DFT results

HSE03 run on VFeP [Pnma] finished: D(E) averaged from about 0.4 eV below to about 0.4 eV above EF = 0.329 states/eV per atom
DFT (PBEsol) run on Nb2 Ti1 [No. 139] finished: D(E) averaged from about 0.4 eV below to about 0.4 eV above EF = 1.559 states/eV per atom
DFT-LDA run on Ge6 Ni6 Zr1 [No. 162] finished: D(E) averaged from about 0.4 eV below to about 0.4 eV above EF = 0.634 states/eV per atom
SOGGA run on Ca3 N8 Ta3 Zr1 [No. 166], neutral V_Ta defect, 30-atom supercell finished: D(E) averaged from about 0.4 eV below to about 0.4 eV above EF = 0.318 states/eV per atom